Simulation summary

- non-crystalline In–Ga–Zn oxide with [In]:[Ga]:[Zn] = 3:1:1, O atom (bonded to 2 In and 1 Ga; 3.27 Å from the defect) at interstitial H (charge -1; as a hydroxyl; nearest metals Ga at 2.5 Å, In at 2.7 Å, In at 3.0 Å, In at 3.0 Å and In at 3.3 Å): r2SCAN (remark: not checked against measurements; a learned potential made the glass; it may ionize in a larger cell; metals trap two of the electrons, and in HSE06 such forms are almost never as stable as charge +1; includes a lasting rearrangement of the glass; without the cell's charged background, about 0.2 eV higher per unit of positive charge; with the core hole its sign may differ) initial-state O 1s core-level shift (CLS) from the mean O binding energy in the defect-free film 0.21 eV, initial-state oxygen 1s core-electron binding energy minus that of the same atom without the defect -0.07 eV